Calculated properties

La2Sc2Ge2N in I4/mmm, (100) surface, 8.7 Å film by HSE06 (remark: doubtful: it includes the strain energy of another functional's geometry) → γ$_{surf}$ 1.37 J/m2
intermetallic Ta$_3$Al in Cmcm, (010) facet, 14.2 Å thin film by HSE06 (remark: doubtful: it includes the strain energy of another functional's geometry) → γ$_{surf}$ 2.87 J/m2
Al2 Cs2 O7 Sb2 in P-3m1, (10-11) facet, 8.7 Å thin film by PBEsol → γ$_{surf}$ 0.74 J/m2
Mn$_2$FeB$_2$ (manganese iron boride) in P4/mbm, (101) facet, 5.1 Å thin film by r²SCAN (remark: doubtful) → γ$_{surf}$ 3.03 J/m2
ZrV4Ru5 in P4/mmm, (110) surface, 4.2 Å film by r²SCAN+D3(BJ) → γ$_{surf}$ 2.84 J/m2
CdHgS$_2$ (cadmium mercury sulfide) in P-4m2, (100) facet, 18.6 Å thin film by HISS (remark: doubtful: it includes the strain energy of another functional's geometry) → γ$_{surf}$ 0.35 J/m2
intermetallic Nb$_2$Pt in I4/mcm, (101) facet, 12.0 Å thin film by MACE-MPA-0 (machine-learned potential) → γ$_{surf}$ 2.02 J/m2
intermetallic Ti$_4$Fe$_5$Al in P4/mmm, (110) facet, 6.2 Å thin film by EAM (force field) → γ$_{surf}$ 1.68 J/m2
Cd1 S2 Te3 Zn4 in R3m, (11-20) facet, 8.3 Å thin film by HSE06 → γ$_{surf}$ 0.24 J/m2
NiAgSe$_3$ (nickel silver selenide) in C2/m, (010) facet, 17.3 Å thin film by r²SCAN → γ$_{surf}$ 0.79 J/m2
LiSrP (lithium strontium phosphide) in P-6m2, (11-20) facet, 4.2 Å thin film by SevenNet-0 (machine-learned potential) → γ$_{surf}$ 0.53 J/m2
ullmannite-type IrBiSe, (001) facet, 6.3 Å thin film by HSE06 → γ$_{surf}$ 0.93 J/m2